Computed values

When a neutral Sb-on-As antisite in AsGe2SbTe5 [#156] (36-atom simulation cell) is calculated with HSE06@PBE (remark: doubtful: the step to a band edge, which was taken from another method's bands, may not hold here), the computed largest Eg near the Fermi energy is 0.328 eV and the computed energy separation between the highest filled and lowest empty states is 0.328 eV. When a neutral missing S atom (next to 2 Hf and 1 Sn) in a sheet of Hf3S6Se2Sn (36-atom simulation cell) is calculated with r2SCAN (remark: doubtful), the VBM depth below vacuum is 6.06 eV.